| Crystal | Symmetry | Case | Theory | Remark | Calculated energy gap [eV] |
|---|---|---|---|---|---|
| AsF6O2P | P-1 | at 8 gigapascals | HSE06+D3(BJ) | - | 7.7 |
| antifluorite Rb2Se | Fm-3m | - | r2SCAN | - | 2.2 |
| LiLuO2 | P6_3/mmc | - | DD-r²SCANH+SOC | - | 5.9 |
| ordered Si1.5Ge1.5N4 | R-3m | constrained to the Zr3Si3N8 lattice | HISS+SOC | - | 3.1 |
| Ga2InP3 | Cmc2_1 | - | PBEsol | - | 1.1 |
| IBr (iodine bromide) | P2_1/c | at 2 gigapascals | HSE06+D3(BJ) | doubtful: it relaxed to a cell whose proportions differ from the given one's by over 8% | 2.5 |
| Mo5Ti3 | Fmmm | - | HSEsol | - | 0.0 |
| ordered In0.4Ga0.4Al0.2As | R3m | - | evGW0@r²SCAN | - | 0.9 |